- H-covered Si(111) surface, apart from the reacting sites, reaction SiH4(g) → SiH3* + H* (dissociative adsorption) at two neighbouring top atoms (bare Si and bare Si), 1.15 nm² cell: r²SCAN+rVV10 transition-state interatomic distance of the Si–Si bond made in the reaction 3.35 Å, TS distance between the H and Si atoms that become bonded 1.85 Å, transition-state interatomic distance of the Si–H bond broken in the reaction 1.60 Å, lower-bound estimate of the transition structure's imaginary frequency 63 cm^-1